First-principles data

ordered Mg0.75Cd0.25Po (No. 215)
functional: r2SCAN+rVV10
density: 5.78 g/cm³
energy above competing phases: 3 meV/atom
cohesive energy: 2.69 eV/atom

LiVMo2Se6 (No. 193), temperature: 300
functional: DFT (r2SCAN)
lattice thermal conductivity in its best direction at 300 K by the Boltzmann equation in r2SCAN: 12.94 W/(m K)
mean lattice thermal conductivity with one isotope of each element at 300 K by the Boltzmann equation in r2SCAN: 9.17 W/(m K)
share of the heat-carrying phonons' scattering that is by four-phonon collisions at 300 K by the Boltzmann equation in r2SCAN: 5.2 %
free path beyond which half of the heat is carried at 300 K by the Boltzmann equation in r2SCAN: 38.3 nm
lattice thermal conductivity along a at 300 K by the Boltzmann equation in r2SCAN: 12.94 W/(m K)
lattice thermal conductivity along b at 300 K by the Boltzmann equation in r2SCAN: 12.94 W/(m K)

K6ScHf2Te6Cl3 (P-31m)
functional: r2SCAN+rVV10
bulk modulus: 33 GPa

InAl4As5 (P21), (102) surface
functional: r2SCAN+rVV10
ionization potential: 5.52 eV

Ca2Ni2Cd (No. 71), start: r²SCAN
functional: G0W0 from r2SCAN
lifetime of electrons at 2 eV by G0W0: 5.0 fs
inelastic mean free path of electrons at 2 eV by G0W0: 1.9 nm
lifetime of holes at 2 eV by G0W0: 2.8 fs
inelastic mean free path of holes at 2 eV by G0W0: 0.3 nm
inelastic mean free path of electrons at 5 eV by G0W0: 0.4 nm

Rb3Hf3Ge3TaO16 (R3m)
functional: r2SCANh
energy of formation: -2.75 eV per atom

NaCu2ScB2S6 (P-3)
functional: HSEsol
computed least direct gap: 2.72 eV
density: 2.96 g/cm³
energy above competing phases: 87 meV/atom

Sr2MoO4 (Immm)
functional: r2SCAN+U
shear modulus: 75 GPa
Young's modulus: 191 GPa